Calculations on an O atom (bonded to 2 Ga and 1 Zn; 2.66 Å from the defect) at an O vacancy (charge 0; the missing O was bonded to 2 Ga and 1 Zn; nearest metals Ga at 1.2 Å, Ga at 1.6 Å, Zn at 2.5 Å, Ga at 3.1 Å and Ga at 3.3 Å) in amorphous Ga-Zn oxide (Ga:Zn = 5:1) with r2SCAN (remark: such values missed their lab check; a learned potential made the glass) yield a C_Q (e²qQ/h) of ¹⁷O of -2.82 MHz and an asymmetry parameter η of the electric field gradient tensor of 0.87. With r2SCAN, we obtain for an O atom (bonded to 1 In and 3 Ga; to 3 Ga without the defect; 2.55 Å from the defect) at an O vacancy (charge 0; the missing O was bonded to 1 In and 2 Ga; nearest metals Ga at 1.6 Å, In at 1.7 Å, Ga at 1.9 Å, Ga at 3.0 Å and Ga at 3.4 Å) in indium gallium oxide (amorphous, 1 In per 2 Ga) (remark: such values missed their lab check; a learned potential made the glass) a C_Q (e²qQ/h) of ¹⁷O of 4.84 MHz and an asymmetry parameter η of the electric field gradient tensor of 0.19. With r2SCAN, we obtain for an O atom (bonded to 3 In and 1 Zn; 2.83 Å from the defect) at an O vacancy holding one H (charge -1; as H on metal; the missing O was bonded to 4 In; nearest metals In at 2.0 Å, In at 2.5 Å, In at 2.5 Å, Ga at 2.7 Å and In at 3.2 Å) in amorphous In-Ga-Zn-O (In:Ga:Zn = 10:1:1) (remark: such values missed their lab check; a learned potential made the glass; it may ionize in a larger cell; metals trap two of the electrons, and in HSE06 such forms are almost never as stable as charge +1; includes a lasting rearrangement of the glass) a C_Q (e²qQ/h) of ¹⁷O of 5.53 MHz and an asymmetry parameter η of the electric field gradient tensor of 0.52. With LAK on r2SCAN geometries, we obtain for an O atom (bonded to 4 Zn at 1.81 to 2.41 Å) in gallium zinc oxide (amorphous, 1 Ga per 5 Zn) (non-defective cell, melt-quench realization 7) (remark: such values missed their lab check; a learned potential made the glass) a C_Q (e²qQ/h) of ¹⁷O of 3.48 MHz. With LAK on r2SCAN geometries, we obtain for an O atom (neighbours Ga at 1.91 Å (which has 3 O), In at 2.20 Å (6 O), In at 2.25 Å (6 O), In at 2.27 Å (6 O); 2.53 Å from the defect) at an O vacancy with one H 2.0 Å away (charge -1; as H on metal; the missing O was bonded to 3 In and 1 Ga; the metals nearest to the vacant site are Ga at 1.8 Å, In at 1.8 Å, In at 2.2 Å, In at 2.4 Å and Ga at 3.8 Å) in amorphous In-Ga-Zn-O (In:Ga:Zn = 3:2:1) (remark: such values missed their lab check; a learned potential made the glass; it may ionize in a larger cell; metals trap two of the electrons, and in HSE06 such forms are almost never as stable as charge +1; the sign means little, as η is near 1) a C_Q (e²qQ/h) of ¹⁷O of 1.49 MHz and an asymmetry parameter η of the electric field gradient tensor of 0.96. With HSE06 on r2SCAN geometries, we obtain for an O atom (bonded to 4 Zn; 3.16 Å from the defect) at an O vacancy holding one H (charge +1; as H on metal; the missing O was bonded to 4 Zn; nearest metals Zn at 1.9 Å, Zn at 2.0 Å, Zn at 2.1 Å, Zn at 2.1 Å and Zn at 3.5 Å) in indium zinc oxide (amorphous, 1 In per 5 Zn) (remark: such values missed their lab check; a learned potential made the glass) a C_Q (e²qQ/h) of ¹⁷O of -2.20 MHz. Calculations on an O atom (bonded to 2 Ga and 2 Zn; 3.30 Å from the defect) at interstitial H (charge +1; as a hydroxyl; nearest metals Ga at 2.4 Å, Ga at 2.5 Å, Zn at 2.5 Å, Ga at 2.6 Å and Ga at 3.4 Å) in amorphous Ga-Zn oxide (Ga:Zn = 2:1) with r2SCAN (remark: such values missed their lab check; a learned potential made the glass; includes a lasting rearrangement of the glass) yield a C_Q (e²qQ/h) of ¹⁷O of 3.14 MHz and an asymmetry parameter η of the electric field gradient tensor of 0.21. Calculations on an O atom (bonded to 4 In; 3.40 Å from the defect) at interstitial H (charge +1; as a hydroxyl; nearest metals In at 2.5 Å, In at 2.6 Å, In at 2.6 Å, In at 3.0 Å and In at 3.4 Å) in glassy In₂O₃ with LAK on r2SCAN geometries (remark: such values missed their lab check; a learned potential made the glass) yield a C_Q (e²qQ/h) of ¹⁷O of 5.06 MHz. Calculations on an O atom (bonded to 1 Ga and 2 Zn; 2.74 Å from the defect) at an O vacancy with one H 4.4 Å away (charge +1; as H on metal; the missing O was bonded to 2 Ga and 1 Zn; the metals nearest to the vacant site are Ga at 1.8 Å, Ga at 2.0 Å, Zn at 2.7 Å, Zn at 2.9 Å and Zn at 3.2 Å) in a-InGaZnO₄ obtained at a quenching rate of 3 K ps⁻¹ with LAK on r2SCAN geometries (remark: such values missed their lab check; a learned potential made the glass) yield a C_Q (e²qQ/h) of ¹⁷O of 5.01 MHz. Calculations on an O atom (bonded to 2 In and 2 Zn at 1.93 to 2.27 Å) in indium zinc oxide (amorphous, 1 In per 1 Zn) (non-defective cell, melt-quench realization 7) with r2SCAN with semicore states (remark: such values missed their lab check; a learned potential made the glass) yield a C_Q (e²qQ/h) of ¹⁷O of 2.58 MHz. With LAK on r2SCAN geometries, we obtain for an O atom (bonded to 2 In and 2 Zn at 2.01 to 2.28 Å) in amorphous In-Ga-Zn-O (In:Ga:Zn = 1:1:2) (non-defective cell, melt-quench realization 8) (remark: such values missed their lab check; a learned potential made the glass) a C_Q (e²qQ/h) of ¹⁷O of -4.23 MHz. With r2SCAN, we obtain for an O atom (bonded to 1 In and 2 Ga; 3.95 Å from the defect) at interstitial H (charge +1; as a hydroxyl; nearest metals In at 2.5 Å, Ga at 2.5 Å, Ga at 2.7 Å, Ga at 3.1 Å and Ga at 3.1 Å) in indium gallium oxide (amorphous, 1 In per 1 Ga) (remark: such values missed their lab check; a learned potential made the glass; includes a lasting rearrangement of the glass) a C_Q (e²qQ/h) of ¹⁷O of 5.06 MHz and an asymmetry parameter η of the electric field gradient tensor of 0.35. With r2SCAN, we obtain for an O atom (bonded to 2 In, 1 Ga and 1 Zn; 3.35 Å from the defect) at interstitial H (charge -1; as a hydroxyl; nearest metals In at 2.7 Å, Zn at 2.7 Å, Zn at 2.7 Å, Ga at 2.9 Å and Zn at 3.0 Å) in amorphous In-Ga-Zn oxide (In:Ga:Zn = 2:1:2) (remark: such values missed their lab check; a learned potential made the glass; metals trap two of the electrons, and in HSE06 such forms are almost never as stable as charge +1; includes a lasting rearrangement of the glass) a C_Q (e²qQ/h) of ¹⁷O of -3.09 MHz and an asymmetry parameter η of the electric field gradient tensor of 0.23. Calculations on an O atom (bonded to 4 In at 2.14 to 2.31 Å) in amorphous In-Zn oxide (In:Zn = 5:1) (defect-free, quenched sample 7) with r2SCAN with semicore states (remark: such values missed their lab check; a learned potential made the glass) yield a C_Q (e²qQ/h) of ¹⁷O of 1.94 MHz. With LAK on r2SCAN geometries, we obtain for an O atom (bonded to 2 In and 1 Ga; 3.15 Å from the defect) at an O vacancy holding one H (charge +1; as H on metal; the missing O was bonded to 4 In; nearest metals In at 2.1 Å, In at 2.3 Å, In at 2.5 Å, In at 2.6 Å and Ga at 3.3 Å) in amorphous In-Ga-Zn-O (In:Ga:Zn = 4:1:1) (remark: such values missed their lab check; a learned potential made the glass) a C_Q (e²qQ/h) of ¹⁷O of 4.74 MHz. Calculations on an O atom (bonded to 2 Ga and 1 Zn; 3.68 Å from the defect) at interstitial H (charge -1; as a hydroxyl; nearest metals Zn at 2.4 Å, Ga at 2.6 Å, Zn at 2.6 Å, Ga at 2.6 Å and Zn at 3.0 Å) in gallium zinc oxide (amorphous, 1 Ga per 2 Zn) with HSE06 on r2SCAN geometries (remark: such values missed their lab check; a learned potential made the glass; metals trap two of the electrons, and in HSE06 such forms are almost never as stable as charge +1) yield a C_Q (e²qQ/h) of ¹⁷O of -4.15 MHz.